Task: estimate the PBEsol result for GaIn$_5$PAs$_5$ in P3m1 (under biaxial strain of -1.5% in the (0001) plane).
Answer: lattice constant a 4.169 Å, lattice constant c 20.96 Å, density 5.523 g/cm³, mean distance to the nearest neighbour 2.552 Å, shortest distance from P to its first shell of neighbours 2.540 Å and longest distance from P to its first shell of neighbours 2.552 Å

Task: estimate the WC result for NbScCa$_2$O$_6$ in P4/mmm.
Answer: calculated smallest direct gap 1.381 eV

Q: What does PBE+U give for HfGd$_2$O$_5$ in Cmcm?
A: The lattice constant a is 4.147 Å, the lattice constant b is 11.46 Å and the lattice constant c is 10.99 Å.

In experiments on KBr (Fm-3m), the electronic permittivity is 2.39 (rock salt) and the refractive index is 1.56 (at 632 nm).
Q: What does PBEsol give for rock-salt potassium bromide?
A: The mean electronic relative permittivity is 2.631, the long-wavelength refractive index (mean over directions) is 1.622 and the birefringence (extraordinary less ordinary index) is 0.000.

Task: estimate the PBE+D3(BJ) result for AlBP$_2$ in P$\bar{3}$m1 (pressure: 4 GPa).
Answer: change in volume -8.938 %

Q: What does SCAN give for MoHfN$_2$ in P$\bar{6}$m2?
A: The density of states within about 0.2 eV of the Fermi level is 0.552 states/eV per atom and the mean Fermi velocity is 2.953 10⁵ m/s.

When AlSb (F-43m) is measured, the smallest direct gap is 2.3 eV (300 K).
Task: estimate the r2SCAN result for wurtzite aluminum antimonide.
Answer: calculated smallest direct gap 1.400 eV

Q: What does PBEsol give for Ni$_2$PdPtGe$_4$ in Pm (under biaxial strain of +2% in the (001) plane)?
A: The calculated band gap is 0.00 eV.

Q: What does r2SCAN give for NbVO$_4$ in Cmmm (under biaxial strain of +3% in the (001) plane, other dimensions fixed)?
A: The mean distance to the nearest neighbour is 2.014 Å, the shortest distance from V to its first shell of neighbours is 2.027 Å and the longest distance from V to its first shell of neighbours is 2.124 Å.

Q: What does PBE give for ordered Hf$_{0.25}$Zr$_{0.5}$Ti$_{0.25}$O$_2$ in Pm?
A: The volume is 20.2 Å³/atom.

Task: estimate the PBE result for ordered Ta$_{0.25}$Nb$_{0.75}$P in C2 (+2% axial strain in the [100] direction) (remark: doubtful: the gap is so narrow that the bands may be crossed or inverted).
Answer: calculated smallest direct gap 0.027 eV

Task: estimate the PBEsol result for YScO$_3$ in P6$_3$/mmc (pressure: 9 GPa) (remark: doubtful).
Answer: hole mass (harmonic mean over directions) 2.392 m_e

Q: What does rVV10 give for Sn5Cu3O8 in P4mm?
A: The volume is 16.7 Å³/atom.

Task: estimate the r2SCAN result for Sc3Al2InN6 in P-1 (P-1 order with 43% unlike pairs).
Answer: formation energy -1.47 eV/atom

Q: What does r²SCANh give for ordered Cd$_{0.2}$Hg$_{0.4}$Zn$_{0.4}$Te in Imm2?
A: The calculated band gap is 1.07 eV.

Q: What does MS2 give for ScIn2AlO6 in R3?
A: The calculated band gap is 2.92 eV.